Computed values

## In3GaN3As (P3m1), neutral Ga vacancy, 32-atom cell, from the pure elements
GGA-PBEsol results
remark: doubtful
formation enthalpy: 3.0 eV